Computed values

When C6H11BrN2O [P-1] is calculated with r2SCAN+rVV10, the hole effective mass at 21° from [101] is 2.6 m_0, the hole effective mass at 10° from [10−1] is 4.4 m_0 and the effective mass of holes at 2° to the ac-plane normal is 21 m_0.

When Na2CuSiS4 [I-4] is calculated with r²SCAN, the hole effective mass in the ab plane is 3.8 m_0 and the m_h* (∥ c) is 2.5 m_0.

When orthorhombic KNbO3 is calculated with r²SCAN, the hole effective mass along [100] is 1.3 m_0, the m_h* (∥ c) is 2.4 m_0 and the hole effective mass along [010] is 2.6 m_0.

When Ba2(O2)F2 [P21/c] is calculated with r²SCAN, the m_h* (∥ c) is 2.4 m_0 and the hole effective mass along [010] is 3.9 m_0.

When CaSn4Te5 [I4/mmm] is calculated with r2SCAN+rVV10, the hole effective mass in the ab plane is 0.050 m_0 and the m_h* (∥ c) is 0.24 m_0.

We ran r2SCAN+rVV10 on C14H13NO4S [No. 4] and found that its hole effective mass along [010] is 1.1 m_0.

When FrPrTe2 [No. 166] is calculated with r2SCAN+rVV10, the hole effective mass in the ab plane is 0.42 m_0 and the m_h* (∥ c) is 3.0 m_0.

We ran r²SCAN on Sr3YbIrO6 [No. 167] and found that its hole effective mass in the ab plane is 4.3 m_0 and its m_h* (∥ c) is 7.8 m_0.

We ran r2SCAN+U on Cs2U3MoO12 [R-3m] and found that its hole effective mass in the ab plane is 1.7 m_0 and its m_h* (∥ c) is 1.1 m_0.

When KHTeOF4 [No. 4] is calculated with r²SCAN, the hole effective mass along [100] is 3.8 m_0 and the hole effective mass along [010] is 27 m_0.

When SbAsS3 [Pnma] is calculated with r2SCAN+rVV10, the hole effective mass along [010] is 0.76 m_0, the hole effective mass along [100] is 1.2 m_0 and the m_h* (∥ c) is 1.2 m_0.

We ran r2SCAN+rVV10 on SrCd2Br6·8H2O [No. 18] and found that its hole effective mass along [100] is 1.6 m_0, its m_h* (∥ c) is 4.9 m_0 and its hole effective mass along [010] is 19 m_0.

When C16H23N3O6 [No. 1] is calculated with r2SCAN+rVV10, the hole band mass in a direction inclined at 12° to [100] is 3.6 m_0 and the effective mass of holes at 14° to the ac-plane normal is 8.8 m_0.

When Cs2Ag2Ni(SCN)6·2H2O [P21/c] is calculated with r2SCAN+rVV10, the effective hole mass along a direction tilted 2° from the normal to the a–b plane is 1.2 m_0, the hole effective mass along [010] is 3.4 m_0 and the hole band mass in a direction inclined at 2° to [100] is 14 m_0.

When SrTeO4 [No. 15] is calculated with r²SCAN, the hole band mass in a direction inclined at 2° to [100] is 1.4 m_0, the hole effective mass along [010] is 7.3 m_0 and the effective hole mass along a direction tilted 2° from the normal to the a–b plane is 21 m_0.

We ran r2SCAN+U+rVV10 on Fe2SbBr8 [No. 12] and found that its hole effective mass m_h* at 22° from [001] is 0.62 m_0, its hole effective mass along [101] is 2.8 m_0 and its hole effective mass along [010] is 6.6 m_0.